Formula  Case  Method  Remark  two-body interaction energy at 1.3 Å separation [eV]  two-body interaction energy at 1.4 Å separation [eV]  two-body interaction energy at 1.5 Å separation [eV]  two-body interaction energy at 1.6 Å separation [eV]  two-body interaction energy at 1.8 Å separation [eV]  two-body interaction energy at 2 Å separation [eV]
two-atom system of uncharged Kr and Rb in free space  lowest state found, referenced to the free atoms  scalar-relativistic ωB97M-V  not checked against measurements  69.29  50.71  37.73  27.77  15.08  8.102